{"formula": "intermetallic BaMgZn3", "sg": "P4_2/mmc", "xc": "r²SCAN", "R(450 nm) [%]": 62, "R(550 nm) [%]": 62, "R(633 nm) [%]": 59, "R(650 nm) [%]": 59}
{"formula": "KEuP4O12", "sg": "P2_1", "xc": "r²SCAN", "electron density-of-states effective mass [m_0]": 11, "300 K effective density of conduction-band states NC [cm⁻³]": 9e+20, "energy of the next same-spin conduction band above the lowest conduction band [eV]": 0.00, "absolute energy difference between the majority- and minority-spin conduction band edges [eV]": 3.84, "hole eff. mass [m_0]": 14, "m*_DOS,h [m_0]": 10}